The point defect Na$_\text{Zr}$ in Al$_4$Zr$_2$C$_5$ in #166 (1 in 6) was studied in optPBE-vdW, where its density of states within about 0.4 eV of the Fermi level equals 0.354 states/eV per atom.
Within TASK, W2RuNi in P4/mmm is found to have a density of states within about 0.4 eV of the Fermi level of 0.539 states/eV per atom.
Within r²SCAN+D3(BJ)-ATM, a neutral As vacancy (site 4 of 6) in NbMo3As6 in Cm (30-atom cell) is found to have a density of states within about 0.4 eV of the Fermi level of 0.437 states/eV per atom.
UMn$_4$P$_2$ in #136 was studied in v2-sregTM, where its density of states within about 0.4 eV of the Fermi level equals 1.402 states/eV per atom.
Within HSE06, antiperovskite Cr$_3$PtN (remark: not the ground state; doubtful) is found to have a density of states within about 0.4 eV of the Fermi level of 0.603 states/eV per atom.
Within SOGGA, the point defect Zn$_\text{Al}$ (8-fold site) in LaPt$_4$Al$_3$ in #166 (1 in 21) is found to have a density of states within about 0.4 eV of the Fermi level of 0.316 states/eV per atom.
In substituting for Al in ReAl12 in Im-3 (2.08% In) was studied in r2SCAN, where its density of states within about 0.4 eV of the Fermi level equals 0.247 states/eV per atom.
Within HSE06, the point defect Zn$_\text{Ge}$ in Co$_5$Ge$_3$ in #193 (1 in 12) (remark: doubtful: the run may have ended in a false, metastable or unconverged electronic or spin state) is found to have a density of states within about 0.4 eV of the Fermi level of 0.149 states/eV per atom, a spin polarisation near the Fermi level of 21.29 %, a net spin moment of the cell of 27.68 μB and a largest spin moment on one atom of 1.753 μB.
Within HSE06, La3Co2In4 in P3 is found to have a density of states within about 0.4 eV of the Fermi level of 0.543 states/eV per atom.
Within r2SCAN, TiSi$_2$NbC$_4$ in #156 is found to have a density of states within about 0.4 eV of the Fermi level of 0.258 states/eV per atom.
Within BEEF-vdW, a neutral O interstitial in Ca2Ag3Ga4Al in P-4m2 (30-atom cell) is found to have a density of states within about 0.4 eV of the Fermi level of 0.416 states/eV per atom.
Within HSE06, the neutral point defect V$_\text{C}$ (site 1 of 4) in Hf$_6$TiC$_7$ in #166 (42-atom cell) is found to have a density of states within about 0.4 eV of the Fermi level of 0.116 states/eV per atom.
Within WC, Zn substituting for Ni (5-fold site) in Sr2MnNi3Ge4 in C222 (1 in 9) is found to have a density of states within about 0.4 eV of the Fermi level of 0.602 states/eV per atom, a spin polarisation near the Fermi level of 2.06 %, a net spin moment of the cell of 8.668 μB and a largest spin moment on one atom of 3.176 μB.
Within optPBE-vdW, Au2Ag12In5 in C2/m is found to have a density of states within about 0.4 eV of the Fermi level of 0.273 states/eV per atom.
The neutral point defect V$_\text{Pt}$ in PtAuGa$_2$ in #164 (36-atom cell) was studied in r2SCAN, where its density of states within about 0.4 eV of the Fermi level equals 0.357 states/eV per atom.
Within PBEsol, the point defect As$_\text{Co}$ (next to 3 B) in Co$_{23}$B$_6$ in #225 (1 in 23) is found to have a density of states within about 0.4 eV of the Fermi level of 1.087 states/eV per atom, a spin polarisation near the Fermi level of -49.06 %, a net spin moment of the cell of 25.13 μB and a largest spin moment on one atom of 2.005 μB.